Relaxed structures from a DFT study of Ge on In's site at the In core of the 30° Shockley partial in InP (F-43m)

They can include metastable forms and reference structures, such as a clean host or a free molecule. Learned potentials proposed many of the starting structures, and made any amorphous part.

The defect in the dipole's cell (GeIn287P288, charge +2, net moment 1 μB), relaxed in r2SCAN:
576
Lattice="22.3452 -20.4671 0.9988 21.172 20.4671 -0.9253 0 0 16.707" pbc="T T T"
P 13.006 9.789 -0.405
In 27.54 7.227 -0.251
P 27.513 9.778 -0.254
In 15.431 10.638 -0.282
In 29.909 10.64 -0.338
P 15.459 13.208 -0.264
P 17.893 6.391 -0.226
P 25.14 6.376 -0.192
In 20.311 7.229 -0.19
P 20.283 9.784 -0.206
In 22.696 10.629 -0.201
P 22.698 13.185 -0.162
In 17.889 14.044 -0.177
In 25.104 14.035 -0.196
In 25.208 3.825 -0.132
P 17.957 16.606 -0.086
P 25.128 16.59 -0.113
In 20.386 17.471 -0.06
In 15.86 0.442 0.037
In 22.945 0.415 0.029
P 13.522 -0.481 0.142
In 28.011 -2.982 0.239
In 13.55 -3.035 0.295
P 30.531 -7.226 0.393
P 32.98 -3.738 0.373
In 11.178 -6.567 0.486
In 32.948 -6.335 0.484
P 11.227 -4.053 0.497
P 8.74 -7.288 0.623
In 6.346 -3.011 0.741
In 35.42 -2.966 0.845
P 6.387 -0.447 0.875
In 4.054 0.467 0.996
P 42.926 -0.435 1.091
In 40.531 0.43 1.149
P 4.405 3.001 1.248
P 35.656 -0.423 1.291
In 6.859 3.83 1.308
P 6.92 6.387 1.423
In 35.961 3.928 1.523
P 9.972 -0.639 1.634
P 35.978 6.462 1.561
In 9.359 7.2 1.618
P 11.892 2.92 1.719
P 33.553 3.145 1.727
In 31.156 7.264 1.687
P 31.14 9.809 1.723
In 11.793 10.662 1.664
In 14.302 3.825 1.846
P 14.244 6.383 1.765
P 28.766 6.389 1.826
P 16.649 9.795 1.82
In 26.309 10.629 1.842
In 28.809 3.839 1.889
P 21.523 6.378 1.906
In 16.666 7.233 1.85
In 23.932 7.226 1.897
P 23.903 9.781 1.885
In 19.071 10.634 1.88
P 19.087 13.195 1.916
P 26.305 13.183 1.878
In 21.504 14.045 1.934
P 19.183 2.977 1.956
P 26.427 2.967 1.956
In 21.593 3.824 1.972
P 21.559 16.604 2.026
In 23.974 17.468 2.001
P 31.316 -0.454 2.051
P 24.2 -0.44 2.107
In 12.243 0.408 2.145
In 19.351 0.428 2.137
In 26.599 0.418 2.064
In 21.94 -16.617 2.249
P 16.951 -0.427 2.187
In 33.552 0.67 2.172
P 19.526 -17.481 2.295
P 22.006 -14.06 2.335
In 24.424 -13.21 2.342
In 22.001 -6.388 2.341
P 21.937 -3.833 2.264
In 17.104 -2.979 2.3
In 24.349 -2.992 2.272
In 17.217 -13.175 2.4
P 24.447 -10.65 2.373
P 17.208 -10.628 2.428
In 19.619 -9.785 2.377
In 26.868 -9.809 2.419
P 19.589 -7.232 2.359
P 26.86 -7.247 2.388
In 14.755 -6.403 2.448
P 14.711 -3.848 2.409
P 29.243 -3.838 2.363
In 31.665 -2.987 2.415
In 29.281 -6.404 2.464
In 9.963 -3.104 2.479
P 31.726 -10.688 2.562
In 12.377 -9.818 2.565
P 12.359 -7.272 2.609
P 34.162 -7.223 2.599
In 7.535 -6.44 2.72
In 36.598 -6.415 2.825
P 7.56 -3.889 2.779
In 7.819 0.426 2.806
P 36.66 -3.848 2.916
In 39.108 -3.015 3.015
P 2.953 -0.438 3.1
P 39.362 -0.462 3.24
In 0.563 0.435 3.156
In 37.004 0.417 3.345
P 8.133 2.926 3.38
P 37.114 2.983 3.572
In 10.592 3.721 3.747
P 10.583 6.306 3.729
In 34.78 7.286 3.667
In 32.34 4.006 3.814
P 32.351 6.52 3.797
In 12.999 7.208 3.835
P 13.004 9.785 3.773
In 29.932 10.644 3.827
In 27.554 7.241 3.919
P 27.527 9.792 3.919
In 15.429 10.633 3.903
P 15.453 13.201 3.929
P 15.526 2.97 3.971
P 30.016 2.983 3.973
In 17.951 3.821 4.028
In 25.214 3.824 4.04
P 17.885 6.379 3.952
P 25.154 6.378 3.98
In 20.304 7.225 3.988
P 20.284 9.783 3.969
In 22.698 10.635 3.976
P 22.712 13.194 4.013
In 17.881 14.038 4.009
In 25.123 14.052 3.979
In 30.091 0.422 4.132
P 22.818 2.97 4.065
P 17.939 16.599 4.112
P 25.186 16.613 4.061
In 20.364 17.461 4.126
P 27.733 -0.46 4.203
P 20.595 -0.435 4.209
In 15.663 0.425 4.238
In 22.99 0.42 4.189
P 23.124 -17.476 4.336
In 25.55 -16.615 4.342
In 20.724 -2.987 4.347
In 18.344 -16.611 4.397
P 25.626 -14.059 4.435
In 20.808 -13.201 4.431
P 23.21 -7.242 4.438
P 18.323 -3.837 4.381
P 25.567 -3.848 4.381
In 27.983 -3.006 4.424
P 13.223 -0.436 4.37
P 18.396 -14.055 4.475
In 28.052 -13.216 4.503
P 28.088 -10.652 4.519
P 20.816 -10.644 4.464
In 16.008 -9.79 4.527
In 23.232 -9.799 4.459
P 15.979 -7.242 4.52
In 18.383 -6.389 4.45
In 25.628 -6.406 4.465
In 13.477 -2.987 4.476
P 13.605 -10.646 4.623
In 30.516 -9.811 4.632
P 30.528 -7.234 4.571
P 32.983 -3.756 4.555
In 11.116 -6.361 4.671
In 32.949 -6.349 4.664
P 11.059 -3.771 4.689
P 8.738 -7.27 4.795
In 6.432 -3.003 4.909
In 35.439 -3.002 5.006
P 6.725 -0.442 4.999
In 4.278 0.424 5.137
P 42.865 -0.445 5.296
In 33.546 0.668 5.334
P 35.782 -0.467 5.429
In 40.484 0.434 5.377
P 4.441 2.978 5.413
In 6.882 3.811 5.465
P 6.93 6.374 5.586
In 35.969 3.919 5.671
P 35.981 6.456 5.742
In 9.363 7.197 5.788
In 11.793 10.66 5.842
P 11.841 2.885 5.927
P 33.563 3.132 5.86
P 14.229 6.359 5.946
In 31.139 7.297 5.91
P 31.134 9.835 5.916
In 14.273 3.793 6.035
In 28.794 3.848 6.046
P 28.757 6.398 6.007
In 16.655 7.217 6.028
P 16.646 9.781 5.999
In 26.31 10.622 6.016
P 19.191 2.977 6.128
P 26.414 2.968 6.138
In 21.601 3.822 6.146
P 21.527 6.376 6.079
In 23.936 7.222 6.068
P 23.903 9.777 6.059
In 19.07 10.626 6.056
P 19.092 13.187 6.091
P 26.3 13.174 6.058
In 21.508 14.043 6.107
P 31.423 -0.413 6.199
P 21.569 16.602 6.194
In 23.982 17.476 6.159
P 16.975 -0.435 6.283
P 24.158 -0.447 6.309
In 19.37 0.427 6.27
In 26.542 0.417 6.285
In 21.929 -16.614 6.432
P 19.513 -17.479 6.479
P 22.001 -14.057 6.515
In 24.418 -13.201 6.522
P 19.584 -7.234 6.544
In 21.995 -6.393 6.523
P 14.713 -3.855 6.536
P 21.927 -3.839 6.451
P 29.251 -3.828 6.537
In 17.105 -2.986 6.457
In 24.337 -2.998 6.455
In 17.217 -13.178 6.576
P 17.206 -10.629 6.613
P 24.445 -10.644 6.55
In 19.617 -9.787 6.558
In 26.868 -9.805 6.6
P 26.863 -7.243 6.565
In 14.761 -6.407 6.607
In 29.285 -6.397 6.64
In 31.671 -2.955 6.581
In 12.104 0.401 6.566
P 31.727 -10.693 6.738
In 12.377 -9.817 6.704
P 12.363 -7.273 6.7
P 34.16 -7.228 6.781
In 7.531 -6.459 6.905
In 9.927 -3.105 6.918
In 36.59 -6.405 7.014
P 7.529 -3.912 6.998
P 36.634 -3.835 7.121
In 39.08 -2.999 7.203
P 2.989 -0.429 7.194
In 7.676 0.442 7.232
In 0.593 0.435 7.285
P 39.251 -0.438 7.452
In 36.868 0.477 7.596
P 8.088 2.961 7.582
P 9.93 -0.631 7.742
P 37.09 3.019 7.759
In 34.767 7.295 7.842
In 10.56 3.74 7.944
P 10.574 6.32 7.909
P 13.006 9.786 7.949
In 32.347 3.902 7.978
P 32.364 6.447 7.97
In 12.996 7.211 8.012
In 29.911 10.638 8.018
P 15.556 2.975 8.144
P 29.991 3.003 8.141
P 17.895 6.389 8.127
In 27.542 7.229 8.103
P 20.285 9.783 8.147
P 27.514 9.779 8.1
In 15.431 10.635 8.079
P 15.46 13.204 8.105
P 22.81 2.966 8.248
In 17.968 3.837 8.2
In 25.208 3.822 8.224
P 25.142 6.374 8.161
In 20.313 7.227 8.163
In 22.698 10.627 8.152
P 22.7 13.184 8.191
In 17.889 14.041 8.18
In 25.106 14.034 8.156
P 25.129 16.588 8.24
In 30.165 0.466 8.252
P 17.956 16.604 8.274
In 20.384 17.469 8.297
P 20.543 -0.431 8.398
P 27.792 -0.444 8.361
In 15.863 0.442 8.39
In 22.946 0.414 8.385
P 23.136 -17.478 8.504
In 25.562 -16.618 8.502
In 20.705 -2.983 8.527
P 13.524 -0.48 8.495
In 18.335 -16.61 8.582
P 25.63 -14.061 8.602
In 20.806 -13.202 8.611
P 20.819 -10.646 8.642
In 23.234 -9.799 8.638
P 23.215 -7.242 8.615
In 18.367 -6.386 8.63
In 25.631 -6.402 8.641
P 18.298 -3.83 8.562
P 25.573 -3.843 8.557
In 13.551 -3.035 8.649
In 27.986 -2.994 8.594
P 18.394 -14.055 8.654
In 28.06 -13.229 8.67
P 28.089 -10.662 8.694
In 15.99 -9.787 8.706
P 15.958 -7.234 8.702
P 30.524 -7.239 8.748
P 32.966 -3.756 8.729
P 13.578 -10.623 8.801
In 30.515 -9.816 8.808
In 11.179 -6.566 8.841
In 32.942 -6.346 8.841
P 11.229 -4.052 8.851
P 8.741 -7.289 8.977
In 6.348 -3.013 9.093
In 35.401 -2.951 9.205
P 6.388 -0.449 9.229
In 4.055 0.466 9.35
P 42.917 -0.436 9.455
In 40.519 0.426 9.524
P 4.406 3 9.602
P 35.589 -0.403 9.657
In 6.86 3.83 9.662
P 6.921 6.387 9.778
In 35.945 3.912 9.872
P 35.974 6.451 9.913
P 9.974 -0.639 9.986
In 9.359 7.2 9.973
In 11.795 10.661 10.019
P 11.892 2.92 10.073
P 33.537 3.135 10.075
P 14.244 6.382 10.119
In 31.148 7.278 10.067
P 31.137 9.821 10.09
In 14.302 3.824 10.199
In 28.804 3.844 10.246
P 28.761 6.395 10.186
In 16.667 7.23 10.205
P 16.652 9.791 10.176
P 23.904 9.78 10.238
In 19.074 10.632 10.233
In 26.31 10.629 10.196
P 26.306 13.182 10.231
P 19.184 2.976 10.31
P 26.423 2.968 10.317
In 21.594 3.823 10.327
P 21.524 6.377 10.26
In 23.933 7.225 10.25
P 19.091 13.193 10.27
In 21.508 14.043 10.287
P 31.266 -0.465 10.377
In 26.582 0.418 10.443
P 21.563 16.602 10.379
In 23.977 17.468 10.353
P 16.952 -0.426 10.541
P 24.187 -0.442 10.474
In 12.244 0.408 10.498
In 19.353 0.427 10.493
P 19.525 -17.485 10.649
In 21.939 -16.619 10.603
P 21.933 -3.836 10.621
In 24.343 -2.994 10.63
In 33.478 0.673 10.631
P 22.003 -14.062 10.691
In 24.422 -13.213 10.697
P 24.443 -10.653 10.728
In 19.616 -9.788 10.731
P 26.854 -7.252 10.742
P 19.587 -7.234 10.714
In 21.998 -6.391 10.696
P 29.224 -3.848 10.714
In 17.105 -2.979 10.655
In 17.211 -13.181 10.751
P 17.205 -10.632 10.781
In 26.865 -9.813 10.773
In 14.755 -6.402 10.803
In 29.273 -6.411 10.815
P 14.711 -3.847 10.764
In 9.963 -3.104 10.833
In 31.637 -2.984 10.751
P 31.726 -10.689 10.918
In 12.377 -9.816 10.923
P 12.359 -7.269 10.965
P 34.164 -7.225 10.953
In 7.535 -6.44 11.073
P 7.561 -3.889 11.133
In 36.593 -6.396 11.184
In 7.821 0.426 11.158
P 36.646 -3.822 11.281
In 39.102 -3.015 11.37
P 2.957 -0.439 11.454
In 0.568 0.436 11.511
P 39.321 -0.461 11.611
In 36.95 0.4 11.719
P 8.134 2.926 11.734
P 37.116 2.969 11.912
In 34.78 7.279 12.018
In 10.593 3.721 12.101
P 10.584 6.307 12.084
P 13.006 9.786 12.127
In 32.359 3.985 12.174
P 32.356 6.501 12.165
In 13.001 7.209 12.189
In 29.928 10.651 12.19
P 15.526 2.97 12.325
P 30.023 2.985 12.322
P 17.886 6.377 12.305
P 25.152 6.38 12.337
In 20.305 7.224 12.341
In 27.55 7.243 12.277
P 20.285 9.782 12.323
P 27.525 9.794 12.276
In 15.429 10.636 12.255
In 22.699 10.634 12.329
P 15.455 13.206 12.277
In 25.124 14.052 12.333
P 22.817 2.97 12.423
In 17.951 3.819 12.382
In 25.213 3.826 12.399
P 22.714 13.194 12.366
In 17.884 14.038 12.361
P 25.188 16.613 12.414
In 30.12 0.423 12.48
P 17.943 16.599 12.462
In 20.367 17.462 12.477
P 27.755 -0.45 12.573
P 20.594 -0.436 12.568
In 15.662 0.425 12.592
In 22.987 0.42 12.555
P 23.126 -17.475 12.69
In 18.343 -16.614 12.748
In 25.551 -16.614 12.696
P 18.322 -3.839 12.737
P 25.572 -3.844 12.738
In 20.723 -2.988 12.704
P 13.223 -0.436 12.724
P 18.392 -14.058 12.827
P 25.627 -14.057 12.789
In 20.805 -13.201 12.785
P 20.815 -10.645 12.818
In 23.232 -9.798 12.813
P 23.212 -7.24 12.793
In 18.382 -6.392 12.805
In 25.631 -6.402 12.82
In 13.477 -2.986 12.831
In 27.987 -2.997 12.779
In 28.053 -13.213 12.857
P 28.09 -10.649 12.873
In 16.006 -9.794 12.881
P 15.978 -7.246 12.874
P 30.53 -7.227 12.922
P 32.979 -3.752 12.884
P 13.605 -10.653 12.978
In 30.517 -9.806 12.986
In 11.115 -6.359 13.027
In 32.95 -6.345 13.013
P 11.059 -3.769 13.044
P 8.736 -7.265 13.153
In 6.433 -3.002 13.262
In 35.405 -2.944 13.357
P 6.728 -0.441 13.352
Ge 33.553 0.698 13.418
In 4.283 0.426 13.489
P 42.864 -0.444 13.645
In 40.485 0.438 13.725
P 35.619 -0.367 13.831
P 4.443 2.98 13.767
In 6.884 3.813 13.819
P 6.933 6.377 13.94
In 35.966 3.874 14.009
P 35.964 6.417 14.09
In 9.364 7.202 14.141
P 33.582 2.952 14.176
In 11.796 10.667 14.195
P 11.841 2.885 14.281
P 14.23 6.359 14.3
In 31.141 7.291 14.266
P 16.648 9.781 14.349
P 31.135 9.829 14.273
In 14.273 3.794 14.388
In 28.801 3.847 14.391
P 21.525 6.378 14.434
P 28.757 6.397 14.362
In 16.655 7.218 14.381
In 23.933 7.225 14.423
P 23.901 9.778 14.414
In 19.071 10.626 14.409
In 26.307 10.624 14.372
P 19.094 13.186 14.443
P 26.298 13.176 14.413
P 31.627 -0.31 14.485
P 19.19 2.977 14.483
P 26.42 2.97 14.494
In 21.598 3.824 14.501
In 21.51 14.043 14.46
P 21.571 16.602 14.546
In 23.983 17.476 14.512
P 16.972 -0.436 14.638
In 19.366 0.427 14.626
In 26.562 0.42 14.649
P 24.174 -0.443 14.67
P 19.516 -17.475 14.831
In 21.932 -16.609 14.784
P 21.932 -3.838 14.807
In 17.104 -2.987 14.811
In 24.342 -2.995 14.811
P 22.004 -14.052 14.867
In 17.203 -13.197 14.927
In 24.422 -13.193 14.875
P 24.454 -10.634 14.904
In 19.611 -9.794 14.912
P 19.583 -7.239 14.898
P 26.884 -7.22 14.918
In 21.996 -6.394 14.877
P 14.712 -3.857 14.89
P 29.297 -3.779 14.885
In 31.728 -2.893 14.915
In 12.103 0.401 14.919
P 17.2 -10.645 14.965
In 26.878 -9.788 14.953
In 14.76 -6.409 14.96
In 29.309 -6.361 14.991
P 31.73 -10.687 15.091
In 12.377 -9.82 15.057
P 12.362 -7.276 15.054
P 34.163 -7.218 15.131
In 7.528 -6.455 15.261
In 9.926 -3.103 15.273
In 36.591 -6.385 15.352
P 7.528 -3.908 15.353
P 36.635 -3.807 15.447
In 39.087 -2.99 15.549
P 2.993 -0.428 15.545
In 0.6 0.437 15.631
In 7.677 0.443 15.586
P 39.242 -0.429 15.789
In 36.863 0.495 15.935
P 8.089 2.962 15.936
P 9.93 -0.63 16.097
P 37.096 3.031 16.114
In 34.77 7.285 16.19
In 10.56 3.741 16.297
In 32.381 3.841 16.299
P 10.575 6.321 16.262
P 32.38 6.398 16.301
In 12.996 7.213 16.365
P 15.555 2.975 16.498
P 30.006 3.004 16.488
In 30.265 0.478 16.58
P 22.81 2.967 16.601
In 17.966 3.838 16.554
P 27.868 -0.43 16.702
P 20.543 -0.431 16.75
P 23.138 -17.475 16.856
In 18.343 -16.603 16.934
In 25.564 -16.614 16.854
P 18.299 -3.832 16.915
P 25.594 -3.831 16.909
In 20.705 -2.983 16.88
P 18.395 -14.05 17.007
P 25.633 -14.057 16.954
In 20.808 -13.197 16.963
In 28.062 -13.224 17.023
P 28.093 -10.655 17.046
P 20.823 -10.641 16.994
In 23.238 -9.793 16.991
P 23.224 -7.235 16.967
In 18.366 -6.388 16.983
In 25.642 -6.392 16.993
In 15.989 -9.792 17.057
P 15.958 -7.238 17.054
P 13.578 -10.633 17.151
In 30.518 -9.807 17.159
